optB88-vdW//rev-vdW-DF2 gives the reaction Ru(CO)4* → Ru(CO)3* + CO* on Al/Ru-terminated RuAl(110) (remark: the same calculation in rev-vdW-DF2 missed its lab check; the barrier may be far too high, as the path may not begin at the reactant's lowest pose; it probably has a faster way to split; the saddle is mainly another motion than the bond's breaking; further bonds break past the saddle) an E<sub>TS</sub> − E(gas-phase reactant) of -4.49 eV.
r²SCAN gives an In atom (bonded to 5 O and 1 H; to 6 O without the defect; 2.14 Å from the defect) at an O vacancy holding one H (charge +1; as H on metal; the missing O was bonded to 3 In and 1 Ga; nearest metals Ga at 1.8 Å, In at 2.2 Å, In at 2.5 Å, In at 2.8 Å and In at 3.6 Å) in amorphous InGaZnO_x (In/Ga/Zn molar ratio 10/1/1) (remark: not checked against measurements; a learned potential made the glass; the structure isn't a minimum in HSE06; without the cell's charged background, about 0.2 eV higher per unit of positive charge; with the core hole its sign may differ) an initial-state contribution to the In 1s binding energy shift from the average over In atoms in the defect-free film of 0.09 eV and a change in the atom's initial-state In 1s binding energy on introducing the defect of 0.31 eV.
r²SCAN gives an O atom (bonded to 2 In and 2 Zn; 3.15 Å from the defect) at an O vacancy with one H 2.3 Å away (charge -1; as H on metal; the missing O was bonded to 2 In and 1 Zn; the metals nearest to the vacant site are In at 1.6 Å, In at 1.8 Å, Zn at 2.3 Å, Zn at 2.8 Å and Zn at 3.3 Å) in amorphous In-Ga-Zn oxide (In:Ga:Zn = 2:1:2) (remark: not checked against measurements; a learned potential made the glass; metals trap two of the electrons, and in HSE06 such forms are almost never as stable as charge +1; without the cell's charged background, about 0.2 eV higher per unit of positive charge; with the core hole its sign may differ) an initial-state contribution to the O 1s binding energy shift from the average over O atoms in the defect-free film of -0.18 eV and a change in the atom's initial-state O 1s binding energy on introducing the defect of 0.11 eV.
r²SCAN gives In<sub>2</sub>O<sub>3</sub> (cubic, Ia-3) with 4.17% I occupancy of the O sublattice (1.9×10²¹ cm⁻³) (periodic array of neutral dopants, at the undoped r2SCAN lattice, site symmetry 1) (remark: not checked against measurements) a mean nearest-neighbour distance of iodine of 2.680 Å, a distance from I to its closest neighboring atom of 2.557 Å, a d<sub>max</sub>(I–NN) of 2.803 Å, a magnitude of the I off-centring from the lattice site of 0.43 Å and a mean nearest-neighbour distance at the substitution site in the pristine host of 2.188 Å.
PBEsol (partly with r2SCAN force constants) + T-matrix and Boltzmann transport gives the Se vacancy in zinc monoselenide (1E20 defects/cc, defect charge +2, free-carrier scattering off) (remark: the same calculation in r2SCAN missed its lab check on dopants that give free carriers; the defect's scattering is probably a little low; a lower structure may have been missed; this charge state may not be the stable one) a reduction in lattice thermal conductivity at 300 K of 49 % and a Δ(1/κ) at 300 K of 53 m K/kW.
r²SCAN gives an O atom (bonded to 4 In; 3.88 Å from the defect) at an O vacancy with one H 2.6 Å away (charge -1; as H on metal; the missing O was bonded to 3 In and 1 Zn; the metals nearest to the vacant site are Ga at 1.7 Å, In at 1.7 Å, In at 2.5 Å, In at 2.9 Å and Zn at 3.2 Å) in amorphous InGaZnO_x (In/Ga/Zn molar ratio 4/1/1) (remark: such values missed their lab check; a learned potential made the glass; metals trap two of the electrons, and in HSE06 such forms are almost never as stable as charge +1) a ¹⁷O quadrupole coupling constant (C_Q) of -2.57 MHz and a quadrupole asymmetry parameter η of 0.57.
r2SCAN+rVV10//rev-vdW-DF2 predicts that the reaction 2 MoOCl4(g) + 3 SiH4(g) → Mo(s) + MoO2Cl2(g) + 3 SiCl2(g) + 6 H2(g) (remark: this method missed its lab check, putting depositions too far uphill) has a ZPE-uncorrected reaction energy (electronic energies only) of 1.31 eV, a free energy of reaction, ΔG<sub>r</sub>, at 200 °C and a partial pressure of 1 bar for each gas of -2.23 eV, a free energy of reaction, ΔG<sub>r</sub>, at 300 °C and a partial pressure of 1 bar for each gas of -2.90 eV and a free energy of reaction, ΔG<sub>r</sub>, at 400 °C and a partial pressure of 1 bar for each gas of -3.57 eV.
r²SCAN predicts that Mo substituting for Si at the interstitial-type Frank partial in cubic elemental silicon [Fd-3m, no. 227] (Burgers vector 1/3⟨111⟩, line along ⟨110⟩, fault plane (111), core structure: 5/7 ring, with every atom fourfold, one defect per 15.4 Å of line) has a shortest interatomic distance to Mo at the core in charge state 0 of 2.37 Å, a Löwdin charge on Mo at the dislocation core in charge state 0 of 0.14 e, a core-centre distance of the minimum-energy site, charge 0 of 1.1 Å and a percentage excess in Voronoi volume, in the pristine core, at its preferred site in charge state 0 of -3.9 %.
optB88-vdW//rev-vdW-DF2 gives the dissociation of adsorbed AlCl3 into adsorbed AlCl2 and Cl on the I-covered, Al-terminated Al3Ti(110) surface (6.4 I nm⁻²) (1.4 nm² of surface per periodic cell) (remark: the same calculation in rev-vdW-DF2 missed its lab check on clean surfaces' barriers; the layer has a lower arrangement that the search missed; the saddle has no imaginary mode on a rigid slab; getting through the layer probably has a higher barrier; the saddle is mainly another motion than the bond's breaking) an E<sub>TS</sub> − E(gas-phase reactant) of 0.71 eV.
DD-r2SCAN gives a F atom occupying an O lattice site in alpha-quartz germanium oxide (spin state with total moment 1 μB for defect charge 0 and 0 μB for defect charge -1, metastable form of the defect at charge 0) (remark: one charge is never the lowest (negative U); it has rearranged away from the named sites) an acceptor ionization energy (0/−) of 5.12 eV and a (0/−) thermodynamic transition level below the conduction band edge of 2.70 eV.
rev-vdW-DF2 predicts that Ni(tmeda)Cl adsorbed on Al-terminated Ni2Al3(10-11) (tmeda: tetramethylethylenediamine) has a d_Ni–Cl of the adsorbed species of 2.42 Å.
RPBE//rev-vdW-DF2 predicts that atomic I on NiSi<sub>2</sub>(111), Si termination, precovered by 15.6 Si per nm² (A = 1.15 nm²) (remark: the same calculation in rev-vdW-DF2 missed its lab check on clean surfaces) has a ΔE<sub>ads</sub> (negative for stable adsorption) of -1.95 eV and a ΔE<sub>ads</sub> relative to the clean surface (positive = weaker adsorption) of 0.12 eV.
HSE06 gives a defect pair of a Zr atom occupying an Al lattice site and a Zn atom occupying an Al lattice site in aluminium nitride (charge -1, spin 1/2, about Cs symmetry, nucleus: Zr with 5 N at 1.99 to 2.70 Å, part of the defect and with the most spin) (remark: hardly checked against measurements for such a metal; much of the isotropic part may be the PAW potential's error; the isotropic part is numerically unsure by about 3 MHz; the orbital term is left out, and may be large; the isotropic part lacks core polarization) an isotropic hyperfine parameter a for zirconium-91 of 99.2 MHz.
PBE0-D4//rev-vdW-DF2 predicts that solid Os(C16H20) (C16H20 has SMILES CC(C)(c1ccc[cH-]1)C(C)(C)c1ccc[cH-]1) (hypothetical molecular crystal built by substitution into the Ru analogue's structure, P21/c, 12 f.u. per primitive cell) (remark: the same calculation in rev-vdW-DF2 missed its lab check on differences between like compounds) has an electronic sublimation energy (no vibrational corrections) of 99.2 kJ mol⁻¹, an enthalpy of sublimation at 298 K, estimated as the static sublimation energy minus 2RT of 94.2 kJ mol⁻¹ and a D4 vdW part of the vibrationless sublimation energy of 106.7 kJ mol⁻¹.
PBEsol ΔSCF on r2SCAN+rVV10 geometries predicts that a C atom (bonded to H, 2 C and Co; one of 5 alike) of intact adsorbed CoCp(CO)2 on bare, unpassivated (10-10) GaN (areal coverage of 1.01 per square nanometer) (remark: its lab check passed, but had no case like this) has a C 1s core-level binding energy (CLBE, from the surface's pre-adsorption vacuum level, aligned to one measured peak) of 290.19 eV.
r²SCAN predicts that an Ir interstitial defect in β-trisilicon tetranitride (charge state +3) (remark: such values missed their lab check; the frozen core may make Si's shifts 10 to 20% too large) has an initial-state chemical shift of the Si 2p binding energy with respect to the defect-free host, averaged over 6 atoms located 2.8 Å from the center of the defect of 1.91 eV.
r2SCAN-D4//ωB97X-D3(BJ) predicts that the gas-phase ligand exchange Zn(C2H5)2 + Al(N(CH3)2)3 → Zn(N(CH3)2)(C2H5) + Al(N(CH3)2)2(C2H5) (remark: not checked against measurements) has an enthalpy of reaction at 298 K of 47.9 kJ mol⁻¹.
LAK on r2SCAN geometries predicts that an O atom (bonded to 3 Ga; 3.18 Å from the defect) at interstitial H (charge -1; as a hydroxyl; nearest metals Ga at 2.2 Å, Zn at 2.5 Å, Ga at 2.5 Å, Ga at 2.7 Å and Ga at 3.1 Å) in amorphous Ga-Zn-O with Ga:Zn = 5:1 (remark: such values missed their lab check; a learned potential made the glass; metals trap two of the electrons; includes a lasting rearrangement of the glass) has a ¹⁷O quadrupole coupling constant (C_Q) of 5.18 MHz.
CCSD(T)//ωB97X-D3(BJ) (ωB97X-V for some structures) gives the gas-phase ligand exchange RuHF4 + BH3 → RuH2F3 + BH2F (remark: not checked against measurements; a lower saddle may exist; its basis overbinds saddles with such heavy atoms, so the barrier is probably too low) an enthalpy of TS 2 of 2 at 298 K relative to the separated reactants, quartet surface of -38.2 kJ mol⁻¹.
harmonic transition-state theory on RPBE//rev-vdW-DF2 predicts that CH<sub>3</sub>CH<sub>2</sub>OH* → CH<sub>2</sub>CH<sub>2</sub>OH* + H* on Cp-precovered Rh(111) (1.9 Cp/nm²) (A = 1.57 nm²) has a base-10 logarithm of the per-site reverse rate constant in s⁻¹ at 300 °C and unit coverages of 7.8.
r2SCAN on r2SCAN+rVV10 geometries gives a surface Ta atom (bonded to 10 Ta, and to O and 2 C of the adsorbate; 0.1 Å above the adsorbate-free surface's top heavy atom) beside intact adsorbed acetylacetone (enol) on clean Ta(110) (areal coverage of 0.81 per square nanometer) a ground-state partial charge on Ta from Bader analysis of 0.58 e and a Bader charge on Ta in the core-hole state, including the charge of the hole of -0.14 e.
transition-state theory on HSE06-D3(BJ)//r2SCAN+rVV10 gives the reaction CH3Cl(g) → CH3* + Cl* (dissociative adsorption; CH3 goes to the C atom and Cl to the Si atom) at two bonded surface atoms (bare Si and bare C) on 4H-SiC(11-20) (rest of the surface covered with H) (simulation cell of area 1.07 nm²) (remark: r2SCAN+rVV10 missed its lab check on barriers; its electronic state is in doubt) a log10 of the pseudo-first-order rate constant (s⁻¹) for reaction of a free site with the gas at 1 Torr and 1100 °C of 2.6, a log10 of the pseudo-first-order rate constant (s⁻¹) for reaction of a free site with the gas at 1 Torr and 1350 °C of 2.8, a log10 of the pseudo-first-order rate constant (s⁻¹) for reaction of a free site with the gas at 1 Torr and 1600 °C of 3.0, a lg(k/s⁻¹) for passage over the barrier from the adsorbed state at 1100 °C of 10.3, a lg(k/s⁻¹) for passage over the barrier from the adsorbed state at 1350 °C of 10.9 and a lg(k/s⁻¹) for passage over the barrier from the adsorbed state at 1600 °C of 11.3.
one-shot HSE06 on r2SCAN+rVV10 orbitals and geometries gives I41/amd TiO<sub>2</sub> (anatase) as a freestanding (101) slab 6 cation layers thick (dopants in the surface cation layer: 1 Ge for Ti in a bare 2×1 cell of 39 Å²) (remark: not checked against measurements) a solution energy (taking up rutile GeO2 and giving off rutile TiO2) of 0.447 eV per Ge.
GGA-PBEsol gives grain boundary diffusion of Cl along the Σ3(111)[1-10] symmetric tilt boundary of fcc Ir (remark: the same calculation in r2SCAN missed its lab check) a segregation energy referenced to the solute's lowest-energy site in bulk Ir (negative values favor segregation) of -0.39 eV.